EAM (force field) gives the (010) surface of Ag2Cu7Al3 (Imm2) (11.1 Å film) a surface energy of 1.50 J/m2.

HSE06 gives the (010) surface of NaLiTe (Pnma) (6.8 Å film) a surface energy of 0.40 J/m2.

r2SCAN+SOC gives the (10-11) surface of trigonal YAlSi2 (#164) (16.9 Å thick layer) (remark: doubtful: it includes the strain energy of another functional's geometry) a surface energy of 1.42 J/m2.

r²SCAN predicts that the (11-20) surface of rhombohedral K4CdBi2 (#166) (15.2 Å thick layer) has a surface energy of 0.26 J/m2.

r²SCAN gives the (100) surface of HfZrNb2Si2 (I4mm) (7.6 Å film) a surface energy of 2.52 J/m2.

MACE-MPA-0 (machine-learned potential) gives the (11-20) surface of trigonal Nb3VGa2C2 (#156) (7.7 Å thick layer) a surface energy of 2.19 J/m2.

PBEsol predicts that the (10-10) surface of hexagonal Cd2ZnS3 (#186) (10.4 Å thick layer) has a surface energy of 0.37 J/m2.

HSE06 predicts that the (010) surface of In2ZrF6 (C2/m) (11.6 Å film) has a surface energy of 0.12 J/m2.

MACE-MPA-0 (machine-learned potential) predicts that the (100) surface of monoclinic Ba2Bi2S5 (#12) (11.8 Å thick layer) has a surface energy of 0.22 J/m2.

PBEsol predicts that the (110) surface of orthorhombic YZr2Ga (#63) (12.5 Å thick layer) has a surface energy of 1.67 J/m2.

optPBE-vdW gives the (10-10) surface of trigonal CoPtCu4 (#164) (9.0 Å thick layer) (remark: doubtful: it includes the strain energy of another functional's geometry) a surface energy of 1.65 J/m2.

PBEsol gives the (101) surface of tetragonal Ca5Mg4Y (#123) (3.8 Å thick layer) a surface energy of 0.72 J/m2.

LDA predicts that the (010) surface of orthorhombic ordered K0.5Na0.5C (#62) (8.2 Å thick layer) (remark: doubtful: it includes the strain energy of another functional's geometry) has a surface energy of 0.49 J/m2.

r²SCAN predicts that the (110) surface of tetragonal AuAg4 (#139) (8.1 Å thick layer) has a surface energy of 1.04 J/m2.

HSE06 gives the (100) surface of Ba3Pd2Ga2 (Immm) (10.9 Å film) (remark: doubtful: it includes the strain energy of another functional's geometry) a surface energy of 0.55 J/m2.

PET-OMat-S (machine-learned potential) predicts that the (11-20) surface of rhombohedral CuIrS2 (#166) (7.1 Å thick layer) has a surface energy of 0.88 J/m2.

PBEsol predicts that the (010) surface of monoclinic Ba2CN2I2 (#12) (4.7 Å thick layer) has a surface energy of 0.24 J/m2.

PBEsol gives the (110) surface of tetragonal PdCd (#123) (10.6 Å thick layer) a surface energy of 1.24 J/m2.

r2SCAN+rVV10 predicts that the (110) surface of MnNiN2 (I-42d) (7.5 Å film) has a surface energy of 1.76 J/m2.

LDA gives the (110) surface of orthorhombic Cu2SnS3 (#36) (11.4 Å thick layer) (remark: doubtful: it includes the strain energy of another functional's geometry) a surface energy of 0.56 J/m2.

HISS predicts that the (100) surface of tetragonal Au3Ag5 (#119) (6.1 Å thick layer) (remark: doubtful: it includes the strain energy of another functional's geometry) has a surface energy of 0.96 J/m2.

PBEsol predicts that the (110) surface of cubic SrCaPtAu (#216) (7.6 Å thick layer) has a surface energy of 0.69 J/m2.

HSE06 predicts that the (110) surface of cubic K3CrH6 (#225) (5.9 Å thick layer) has a surface energy of 0.31 J/m2.

PBEsol predicts that the (0001) surface of rhombohedral Y2Pd6B (#166) (4.6 Å thick layer) has a surface energy of 1.40 J/m2.

vdW-DF2 gives the (11-20) surface of trigonal Rh3NiAl6 (#156) (8.2 Å thick layer) (remark: doubtful: it includes the strain energy of another functional's geometry) a surface energy of 1.16 J/m2.

EAM (force field) gives the (110) surface of tetragonal Zr3Ti2Ag (#123) (4.3 Å thick layer) a surface energy of 1.51 J/m2.

SevenNet-0 (machine-learned potential) gives the (110) surface of MgZrRuRh (F-43m) (8.9 Å film) a surface energy of 1.61 J/m2.

r²SCAN gives the (10-11) surface of hexagonal HfNi6Ge6 (#191) (11.4 Å thick layer) a surface energy of 1.33 J/m2.

PBEsol predicts that the (110) surface of tetragonal YZrZn2 (#123) (7.2 Å thick layer) has a surface energy of 1.40 J/m2.

sX-LDA gives the (110) surface of orthorhombic Sr2Zn3 (#64) (9.9 Å thick layer) (remark: doubtful: it includes the strain energy of another functional's geometry) a surface energy of 0.66 J/m2.

MS2 predicts that the (11-20) surface of trigonal CaAg2S2 (#164) (10.3 Å thick layer) (remark: doubtful: it includes the strain energy of another functional's geometry) has a surface energy of 0.66 J/m2.

r²SCAN gives the (10-10) surface of trigonal Au7Ag2 (#162) (8.6 Å thick layer) a surface energy of 1.05 J/m2.